Calculated properties

Crystal, Symmetry, Theory, net spin moment [μB/atom]
K2ZnSiTe4, I-42m, DFT-r2SCAN, 0.00